PET-OMAD-S (machine-learned potential) gives ordered Ba₀.₂₅Sr₀.₇₅O (P6₃/mmc) an energy of mixing ΔE_mix (reference states: BaO and SrO, both in space group P63/mmc) of 36.86 meV per atom.
rMGGAC gives Al4P3As (R3m) a calculated lowest direct bandgap of 2.974 eV.
r2SCAN predicts that SrCuGe (P6̄m2) has a heat of formation of -0.46 eV atom⁻¹.
LDA predicts that Rb₃P (P6₃/mmc) has a heat of formation of -0.24 eV atom⁻¹.
r²SCAN+rVV10+SOC predicts that FeC2N2S2 (C2/m) (remark: not the ground state) has a net spin moment of 0.57 μB/atom.
PBEsol gives Pt₂AgIn (P4/mmm) an elastic stiffness coefficient c13 of 162.3 GPa, an elastic stiffness coefficient c33 of 240.8 GPa, an elastic stiffness coefficient c44 of 81.12 GPa, an isotropic Poisson ratio (VRH) of 0.347, a longitudinal wave speed cL in a polycrystal of 4.158 km s⁻¹ and an isotropic aggregate VS of 2.015 km s⁻¹.
r2SCAN predicts that ordered Sc₀.₅Al₀.₅N (P4/mmm) (at 3 GPa) has a lowest zone-center optical phonon frequency (negative if imaginary) of 170.3 cm-1.
r²SCAN+D3(BJ) gives HHgCl₃ (P1̄) (at 3 GPa) (remark: without LO-TO splitting) a maximum zone-center phonon frequency (no LO-TO splitting) of 2499 cm-1.